Simulation summary

an O vacancy near the interface of amorphous HfO2 on amorphous InGaZn4O7, 6.6 Å into the amorphous InGaZn4O7 from interface 2, total charge 0, reaction: the O vacancy + H2 → 2 H on its cations
functional: r2SCAN + transition-state theory with a kT/h prefactor
remark: one path at one site in one model; not checked against measurements
decadic logarithm of the forward rate constant in 1/s, corrected for zero-point energy, at 125 °C: 4.5
decadic logarithm of the forward rate constant in 1/s, corrected for zero-point energy, at 400 °C: 8.1
log10 kr (s⁻¹, ZPE-corrected, T = 125 °C): -2.1
log10 kr (s⁻¹, ZPE-corrected, T = 400 °C): 4.3

threefold-coordinated Si with two C and one N neighbours and an unpaired dangling bond, near the nitrided SiO2/4H-SiC(11-20) interface, 0.6 Å into the 4H-SiC from interface 2, total charge 0, reaction: Si-H + H2O → Si-OH + H2
functional: HSE06 + transition-state theory with a kT/h prefactor
remark: one path at one site in one model; an end point may not be fully relaxed; not checked against measurements
decadic logarithm of the forward rate constant in 1/s, corrected for zero-point energy, at 125 °C: 7.7
decadic logarithm of the forward rate constant in 1/s, corrected for zero-point energy, at 400 °C: 10.0
log10 kr (s⁻¹, ZPE-corrected, T = 125 °C): -19.2
log10 kr (s⁻¹, ZPE-corrected, T = 400 °C): -5.8

unsaturated bond on Si coordinated by three O atoms close to where nitrided SiO2 meets the Si(001) surface, 5.8 Å into the amorphous SiO2 from interface 1, total charge 0, reaction: Si• + H2 → Si-H + H
functional: LC-ωPBE + transition-state theory with a kT/h prefactor
remark: one path at one site in one model; the same calculation in HSE06 missed its lab check
decadic logarithm of the forward rate constant in 1/s, corrected for zero-point energy, at 125 °C: 9.4
decadic logarithm of the forward rate constant in 1/s, corrected for zero-point energy, at 400 °C: 11.1
log10 kr (s⁻¹, ZPE-corrected, T = 125 °C): 9.7
log10 kr (s⁻¹, ZPE-corrected, T = 400 °C): 11.3

a regular Si-N bond near the interface of Si3N4 on the polar faces of GaN, 1.1 Å into the amorphous Si3N4 from interface 2, the N face, (000-1), of GaN against Si3N4, total charge 0, reaction: Si-N + HF → Si-F + H-N
functional: r2SCAN + transition-state theory with a kT/h prefactor
remark: one path at one site in one model; the bonds that change differ from those named; may include a change elsewhere in the stack; not checked against measurements
decadic logarithm of the forward rate constant in 1/s, corrected for zero-point energy, at 125 °C: -24.4
decadic logarithm of the forward rate constant in 1/s, corrected for zero-point energy, at 400 °C: -8.9
log10 kr (s⁻¹, ZPE-corrected, T = 125 °C): -27.9
log10 kr (s⁻¹, ZPE-corrected, T = 400 °C): -11.0

near-interface oxygen vacancy in a-SiO2/a-InGaZnO4, 2.2 Å into the amorphous InGaZnO4 from interface 1, total charge +2, reaction: H in the O vacancy + H on a nearby anion → the vacancy + H2
functional: HSE06 + transition-state theory with a kT/h prefactor
remark: one path at one site in one model; not checked against measurements
decadic logarithm of the forward rate constant in 1/s, corrected for zero-point energy, at 125 °C: 0.8
decadic logarithm of the forward rate constant in 1/s, corrected for zero-point energy, at 400 °C: 6.0
log10 kr (s⁻¹, ZPE-corrected, T = 125 °C): 7.9
log10 kr (s⁻¹, ZPE-corrected, T = 400 °C): 10.2

twofold-coordinated N with a dangling bond (bonded to two Si) near Si3N4/Al0.25Ga0.75N interfaces on polar Al0.25Ga0.75N faces, 1.8 Å into the amorphous Si3N4 from interface 2, the N face, (000-1), of Al0.25Ga0.75N against Si3N4, total charge 0, reaction: among the atoms of N• + H2, a step that breaks N-H and N-H and forms N-Si, N-H and Si-H
functional: RPBE + transition-state theory with a kT/h prefactor
remark: one path at one site in one model; a more direct path may be much lower; not checked against measurements
decadic logarithm of the forward rate constant in 1/s, corrected for zero-point energy, at 125 °C: -9.8
decadic logarithm of the forward rate constant in 1/s, corrected for zero-point energy, at 400 °C: -0.3

silicon dangling bond with back bonds to two oxygen atoms and one silicon atom near the interface of SiO2 with Si0.75Ge0.25(110) strained to match the silicon lattice, 1.4 Å into the amorphous SiO2 from interface 1, total charge 0, reaction: Si-H + HF → Si-F + H2
functional: RPBE + transition-state theory with a kT/h prefactor
remark: one path at one site in one model; not checked against measurements
decadic logarithm of the forward rate constant in 1/s, corrected for zero-point energy, at 125 °C: -4.1
decadic logarithm of the forward rate constant in 1/s, corrected for zero-point energy, at 400 °C: 3.1

a Si dangling bond (backed by three Si) near the interface of HfSiO4 on Si(001), 0.5 Å into the Si from interface 2, the lower (001) face of Si against HfSiO4, total charge 0, reaction: Si• + H2 → Si-H + H
functional: HSE06 + transition-state theory with a kT/h prefactor
remark: one path at one site in one model; the released atom ends up bonded, not free; an end point may not be fully relaxed; more than one step, with one saddle converged; this method missed its lab check
decadic logarithm of the forward rate constant in 1/s, corrected for zero-point energy, at 125 °C: 1.5
decadic logarithm of the forward rate constant in 1/s, corrected for zero-point energy, at 400 °C: 6.4

dangling bond on a silicon atom with two Si and one O nearest neighbors, in the vicinity of the Al2O3/Si(001) interface, 0.6 Å into the Si from interface 1, the upper (001) face of Si against Al2O3, total charge 0, reaction: Si-H + HF → Si-F + H2
functional: HSE06 + transition-state theory with a kT/h prefactor
remark: one path at one site in one model; not checked against measurements
decadic logarithm of the forward rate constant in 1/s, corrected for zero-point energy, at 125 °C: -7.4
decadic logarithm of the forward rate constant in 1/s, corrected for zero-point energy, at 400 °C: 1.1
log10 kr (s⁻¹, ZPE-corrected, T = 125 °C): -5.1
log10 kr (s⁻¹, ZPE-corrected, T = 400 °C): 2.5

a regular In-O bond near the interface of amorphous Al2O3 on amorphous InGaZnO4, 2.0 Å into the amorphous InGaZnO4 from interface 1, total charge 0, reaction: In-O + H2 → In-H + H-O
functional: r2SCAN+rVV10 + transition-state theory with a kT/h prefactor
remark: one path at one site in one model; the bonds that change differ from those named; not checked against measurements
decadic logarithm of the forward rate constant in 1/s, corrected for zero-point energy, at 125 °C: 3.9
decadic logarithm of the forward rate constant in 1/s, corrected for zero-point energy, at 400 °C: 7.8
log10 kr (s⁻¹, ZPE-corrected, T = 125 °C): -1.9
log10 kr (s⁻¹, ZPE-corrected, T = 400 °C): 4.4

near-interface oxygen vacancy in a-Al2O3/a-InGaZn4O7, 2.1 Å into the amorphous Al2O3 from interface 2, total charge +1, reaction: H in the O vacancy → the vacancy + H on a nearby anion
functional: HISS + transition-state theory with a kT/h prefactor
remark: one path at one site in one model; the reactants have a lower arrangement; not checked against measurements
decadic logarithm of the forward rate constant in 1/s, corrected for zero-point energy, at 125 °C: -4.5
decadic logarithm of the forward rate constant in 1/s, corrected for zero-point energy, at 400 °C: 2.8

near-interface oxygen vacancy in a-HfO2/a-InGaZnO4, 5.6 Å into the amorphous HfO2 from interface 2, total charge +1, reaction: H in the O vacancy → the vacancy + H on a nearby anion
functional: r2SCAN + transition-state theory with a kT/h prefactor
remark: one path at one site in one model; may include a change elsewhere in the stack; not checked against measurements
decadic logarithm of the forward rate constant in 1/s, corrected for zero-point energy, at 125 °C: -15.8
decadic logarithm of the forward rate constant in 1/s, corrected for zero-point energy, at 400 °C: -3.9

near-interfacial N-vacancy defect in a stack of hexagonal BN on single-layer MoS2, 1.8 Å into the h-BN from interface 1, total charge +2, reaction: H in the N vacancy → the vacancy + H on a nearby anion
functional: HSE06+D3(BJ) + transition-state theory with a kT/h prefactor
remark: one path at one site in one model; more than one step, with one saddle converged; not checked against measurements
decadic logarithm of the forward rate constant in 1/s, corrected for zero-point energy, at 125 °C: -3.6
decadic logarithm of the forward rate constant in 1/s, corrected for zero-point energy, at 400 °C: 3.4
log10 kr (s⁻¹, ZPE-corrected, T = 125 °C): 5.9
log10 kr (s⁻¹, ZPE-corrected, T = 400 °C): 9.0

an O vacancy near the interface of GeO2 on Ge(001), 5.1 Å into the amorphous GeO2 from interface 2, total charge 0, reaction: Ge-Ge + H2 → Ge-H + H-Ge
functional: HSE06 + transition-state theory with a kT/h prefactor
remark: one path at one site in one model; may include a change elsewhere in the stack; not checked against measurements
decadic logarithm of the forward rate constant in 1/s, corrected for zero-point energy, at 125 °C: -7.1
decadic logarithm of the forward rate constant in 1/s, corrected for zero-point energy, at 400 °C: 1.3
log10 kr (s⁻¹, ZPE-corrected, T = 125 °C): -18.9
log10 kr (s⁻¹, ZPE-corrected, T = 400 °C): -5.7

silicon dangling bond with two N neighbors and one O neighbor, near the interface between Si(001) and Si4O5N2, 1.9 Å into the amorphous Si4O5N2 from interface 1, total charge 0, reaction: Si• + HF → Si-F + H
functional: LC-ωPBE + transition-state theory with a kT/h prefactor
remark: one path at one site in one model; the bonds that change differ from those named; the released atom ends up bonded, not free; may include a change elsewhere in the stack; not checked against measurements
decadic logarithm of the forward rate constant in 1/s, corrected for zero-point energy, at 125 °C: 1.8
decadic logarithm of the forward rate constant in 1/s, corrected for zero-point energy, at 400 °C: 6.5

silicon dangling-bond defect with one germanium, one oxygen and one silicon neighbor close to the interface of SiO2 on Si0.5Ge0.5(001) strained to the silicon lattice constant, 0.7 Å into the Si0.5Ge0.5 from interface 2, total charge 0, reaction: Si• + H2 → Si-H + H
functional: HISS + transition-state theory with a kT/h prefactor
remark: one path at one site in one model; the released atom ends up bonded, not free; the same calculation in HSE06 missed its lab check
decadic logarithm of the forward rate constant in 1/s, corrected for zero-point energy, at 125 °C: 6.8
decadic logarithm of the forward rate constant in 1/s, corrected for zero-point energy, at 400 °C: 9.5
log10 kr (s⁻¹, ZPE-corrected, T = 125 °C): 5.6
log10 kr (s⁻¹, ZPE-corrected, T = 400 °C): 8.8

a regular O atom near the interface of amorphous HfO2 on amorphous In2O3, 0.6 Å into the amorphous In2O3 from interface 1, total charge +1, reaction: O-H → H on another O, sought towards the channel's middle
functional: HISS + transition-state theory with a kT/h prefactor
remark: one path at one site in one model; not checked against measurements
decadic logarithm of the forward rate constant in 1/s, corrected for zero-point energy, at 125 °C: 7.9
decadic logarithm of the forward rate constant in 1/s, corrected for zero-point energy, at 400 °C: 10.2
log10 kr (s⁻¹, ZPE-corrected, T = 125 °C): 6.0
log10 kr (s⁻¹, ZPE-corrected, T = 400 °C): 9.1

an O vacancy near the interface of amorphous HfO2 on amorphous SiO2, 1.5 Å into the amorphous SiO2 from interface 1, total charge +2, reaction: H in the O vacancy + H on a nearby anion → the vacancy + H2
functional: r2SCAN + transition-state theory with a kT/h prefactor
remark: one path at one site in one model; more than one step, with one saddle converged; the reactants have a lower arrangement; not checked against measurements
decadic logarithm of the forward rate constant in 1/s, corrected for zero-point energy, at 125 °C: 0.2
decadic logarithm of the forward rate constant in 1/s, corrected for zero-point energy, at 400 °C: 5.6

O vacancy near the a-Al2O3/ZnO(11-20) interface, 3.8 Å into the ZnO from interface 1, total charge +1, reaction: H in the O vacancy → the vacancy + H on a nearby anion
functional: r2SCAN + transition-state theory with a kT/h prefactor
remark: one path at one site in one model; not checked against measurements
decadic logarithm of the forward rate constant in 1/s, corrected for zero-point energy, at 125 °C: -11.4
decadic logarithm of the forward rate constant in 1/s, corrected for zero-point energy, at 400 °C: -1.2

vacant N site near the interface of SiO2 on both polar faces of GaN, 3.9 Å into the GaN from interface 1, the Ga face, (0001), of GaN against SiO2, total charge +2, reaction: H in the N vacancy → the vacancy + H on a nearby anion
functional: HSE06 + transition-state theory with a kT/h prefactor
remark: one path at one site in one model; not checked against measurements
decadic logarithm of the forward rate constant in 1/s, corrected for zero-point energy, at 125 °C: -15.3
decadic logarithm of the forward rate constant in 1/s, corrected for zero-point energy, at 400 °C: -3.5
log10 kr (s⁻¹, ZPE-corrected, T = 125 °C): -1.8
log10 kr (s⁻¹, ZPE-corrected, T = 400 °C): 4.4

Si dangling bond (back-bonded to two Ge and one Si) near the HfO2/SiO2/Si0.75Ge0.25(001) interface with Si0.75Ge0.25 strained to Si, 0.6 Å into the Si0.75Ge0.25 from interface 4, the lower (001) face of Si0.75Ge0.25 against SiO2, total charge +1, reaction: Si-H + H on an anion → bare Si + H2
functional: HISS + transition-state theory with a kT/h prefactor
remark: one path at one site in one model; an end point may not be fully relaxed; the same calculation in HSE06 missed its lab check
decadic logarithm of the forward rate constant in 1/s, corrected for zero-point energy, at 125 °C: 7.6
decadic logarithm of the forward rate constant in 1/s, corrected for zero-point energy, at 400 °C: 10.0

an As dangling bond (backed by one As, one Ga and one In) near the interface of Al2O3 on As-terminated In0.5Ga0.5As(001), 1.3 Å into the In0.5Ga0.5As from interface 1, the upper As-terminated (001) face of In0.5Ga0.5As against Al2O3, total charge 0, reaction: As-H + H′2 → As-H′ + HH′
functional: HSE06 + transition-state theory with a kT/h prefactor
remark: one path at one site in one model; not checked against measurements
decadic logarithm of the forward rate constant in 1/s, corrected for zero-point energy, at 125 °C: -14.6
decadic logarithm of the forward rate constant in 1/s, corrected for zero-point energy, at 400 °C: -3.2
log10 kr (s⁻¹, ZPE-corrected, T = 125 °C): -8.4
log10 kr (s⁻¹, ZPE-corrected, T = 400 °C): 0.5